First-principles data

Calculations on an In atom (neighbours O at 2.00, 2.06, 2.12 and 2.13 Å; nearest metal In at 3.20 Å; 2.42 Å from the defect) at an O vacancy holding one H (charge 0; as H on metal; the missing O was bonded to 3 In; nearest metals In at 2.2 Å, In at 2.3 Å, In at 2.4 Å, Zn at 3.2 Å and In at 3.7 Å) in amorphous InGaZnO₄ with a low mass density of 4.75 g cm⁻³ with r2SCAN (remark: a learned potential made the glass; it may ionize in a larger cell; this form is never the stable one in HSE06) yield a net s spin on the atom (in its PAW sphere) of -0.002 electrons, a net p spin on the atom (in its PAW sphere) of -0.005 electrons and a net d spin on the atom (in its PAW sphere) of 0.003 electrons.